{"formula": "gas-phase dissociation InH(NEt2) → In(NEt2) + H", "xc": "ωB97M-V//ωB97X-D3(BJ)", "remark": "not checked against measurements", "bond dissociation energy at 0 K [eV]": 1.06}
{"formula": "neutral Kr atom interacting with a neutral Tc atom in vacuum", "case": "lowest electronic state found, classical scattering, repulsive part of the potential, Tc projectile on a stationary Kr target, lab-frame energy", "xc": "scalar-relativistic r2SCAN", "remark": "not checked against measurements", "nuclear stopping cross section (at 217 eV) [eV Å²]": 516, "nuclear stopping cross section (at 651 eV) [eV Å²]": 977, "nuclear stopping cross section (at 2168 eV) [eV Å²]": 1760, "nuclear stopping cross section (at 6505 eV) [eV Å²]": 2750}